GGA-PBEsol run on SrCu3S3O (Pm, #6) finished: density of states within about 0.4 eV of the Fermi level = 0.349 states/eV per atom, highest zone-centre vibration of the computed cell = 458.3 cm⁻¹
r²SCAN run on InGa2N2Sb (P1, #1) finished: density of states within about 0.4 eV of the Fermi level = 0.169 states/eV per atom